- film of trigonal BaMg<sub>2</sub>Sb<sub>2</sub> (10-11) on orthorhombic InI (010): r²SCAN+rVV10 work of separation 0.444 J/m², shortest distance across 3.05 Å, interface dipole -0.213 eV
- film of tetragonal Ba<sub>2</sub>HfS<sub>4</sub> (001) on cubic MgS (100): r²SCAN+rVV10 work of separation 0.428 J/m², shortest distance across 2.73 Å, interface dipole -0.936 eV
- film of stannite-type Ag<sub>2</sub>ZnSnS<sub>4</sub> (110) on chalcopyrite CuAlTe<sub>2</sub> (001): r²SCAN+rVV10 work of separation 0.652 J/m², shortest distance across 2.20 Å, interface dipole 0.330 eV
- film of trigonal Pr<sub>2</sub>O<sub>2</sub>S (0001) on B1 MgO (100): r²SCAN+rVV10 work of separation 0.714 J/m², shortest distance across 2.15 Å, interface dipole 0.134 eV
- film of α-NdB<sub>3</sub>O<sub>6</sub> (10-1) on cubic Si (110), coincidence cell 2: r²SCAN+rVV10 work of separation 0.582 J/m², shortest distance across 1.84 Å, interface dipole -1.01 eV
- film of C15 PrPt<sub>2</sub> (111) on tetragonal TaRu (110), coincidence cell 2: r²SCAN+rVV10 work of separation 3.64 J/m², shortest distance across 2.56 Å, contact potential -0.695 eV
- interface between Al (001) and LiF (110) (rock salt type): r²SCAN+rVV10 (remark: this method failed a lab check: a work of adhesion's change between two substrates) work of separation 0.410 J/m², work of adhesion (at most twice the metal's surface energy) 0.411 J/m², contact angle 131 degrees
- film of body-centered cubic W (110) on tetragonal CuAl<sub>2</sub> (110): r²SCAN+rVV10 work of separation 4.31 J/m², shortest distance across 2.61 Å, contact potential 0.320 eV
- F-43m HoNiSb(110) on I-42d CuGaS2(110): r²SCAN+rVV10 work of separation 1.43 J/m², shortest distance across 2.26 Å, interface dipole -1.31 eV
- film of α-CaF<sub>2</sub> (111) on monoclinic MgGeO<sub>3</sub> (11-1): r²SCAN+rVV10 work of separation 0.899 J/m², shortest distance across 1.97 Å, interface dipole -0.629 eV
- film of hexagonal Sc<sub>2</sub>O<sub>2</sub>S (0001) on trigonal SnSe<sub>2</sub> (0001): r²SCAN+rVV10 work of separation 0.266 J/m², shortest distance across 3.11 Å, interface dipole -0.131 eV
- film of α-CaF<sub>2</sub> (110) on cubic Cu<sub>3</sub>TaSe<sub>4</sub> (110): r²SCAN+rVV10 work of separation 0.612 J/m², shortest distance across 1.90 Å, interface dipole -0.712 eV
- film of tetragonal Ba<sub>2</sub>ZnN<sub>2</sub> (001) on monoclinic Al<sub>2</sub>O<sub>3</sub> (100): r²SCAN+rVV10 work of separation 0.831 J/m², shortest distance across 1.96 Å, interface dipole -2.33 eV
- film of TaN (10-10) [P-62m] on orthorhombic Ni<sub>2</sub>Si (100): r²SCAN+rVV10 work of separation 3.74 J/m², shortest distance across 1.86 Å, contact potential -0.726 eV
- film of face-centered cubic Al (100) on tetragonal Y<sub>2</sub>BiO<sub>2</sub> (001), coincidence cell 4: r²SCAN+rVV10 work of separation 2.22 J/m², shortest distance across 2.99 Å, contact potential 0.222 eV
- film of 413 MAX phase AlTi<sub>4</sub>N<sub>3</sub> (0001) on cubic Si (111): r²SCAN+rVV10 (remark: this method failed a lab check: work of separation) work of separation 3.96 J/m²
- P4/mmm CoPt(100) on P-4m2 InGaSb2(100) [zincblende (110)]: r²SCAN+rVV10 (remark: this method failed a lab check: work of separation) work of separation 2.87 J/m²
- film of rhombohedral InF<sub>3</sub> (0001) on InSe (0001) [P6<sub>3</sub>/mmc]: r²SCAN+rVV10 work of separation 0.288 J/m², shortest distance across 3.00 Å, interface dipole 0.601 eV
- interface between Cr (110) and Ti<sub>2</sub>N (110) (anti-rutile type): r²SCAN+rVV10 work of separation 3.29 J/m², work of adhesion (at most twice the metal's surface energy) 3.29 J/m², contact angle 87.1 degrees, spacing 1.83 Å
- film of cubic TbNiSb (100) on cubic AgCl (100): r²SCAN+rVV10 work of separation 1.46 J/m², shortest distance across 2.29 Å, interface dipole -1.82 eV
- film of fcc Cu (111) on face-centered cubic Au (111), coincidence cell 2: r²SCAN+rVV10 work of separation 2.88 J/m², shortest distance across 2.50 Å, contact potential -0.422 eV
- film of triclinic CaGe<sub>2</sub>O<sub>5</sub> (010) on tetragonal BiOBr (001): r²SCAN+rVV10 work of separation 0.380 J/m², shortest distance across 2.34 Å, interface dipole -0.669 eV
- film of body-centered cubic Ta (110) on hexagonal BeO (11-20): r²SCAN+rVV10 (remark: this method failed a lab check: work of separation) work of separation 1.34 J/m²
- film of tetragonal MgF<sub>2</sub> (100) on rhombohedral CuRhO<sub>2</sub> (01-12): r²SCAN+rVV10 work of separation 0.828 J/m², shortest distance across 2.06 Å, interface dipole 0.822 eV